Calculated properties

- RbLiTa2O6 (Pmm2), on the lattice of KLiTa2O6: TASK computed energy band gap 3.2 eV